Computed values

When Sc substituting for Zr in Zr3CN (R-3) (1 in 18) is calculated with r2SCAN meta-GGA, the density of states within about 0.4 eV of the Fermi level is 0.584 states/eV per atom.
When Au (Fm-3m) is calculated with DFT (PBE), the density of states within about 0.4 eV of the Fermi level is 0.316 states/eV per atom.
When a neutral Ti vacancy in rock-salt TiN (Fm-3m) (32-atom cell) is calculated with DFT (PBE), the density of states within about 0.4 eV of the Fermi level is 0.429 states/eV per atom.
We ran DFT-LDA on a vanadium dopant on a niobium site in NbWS2Se2 (P-6m2) (1 in 4) and found that its density of states within about 0.4 eV of the Fermi level is 0.405 states/eV per atom, its net spin moment of the cell is 0.002 μB and its largest spin moment on one atom is 0.001 μB.